Calculated properties

- Tl2Te3 (C2/c): derived from G0W0 from HSE06 Eg(G0W0) − Eg(HSE06) 0.08 eV
- BaPtI₆ (C2/c): derived from G0W0 from HSE06 Eg(G0W0) − Eg(HSE06) 0.72 eV
- Zn₄O₃S (I4̄2m): derived from G0W0 from HSE06 Eg(G0W0) − Eg(HSE06) 0.74 eV